Simulation summary

Ca2In6SiGe (Amm2)
functional: optB88-vdW
remark: doubtful: it includes the strain energy of another functional's geometry
E$_f$: -0.1 eV per atom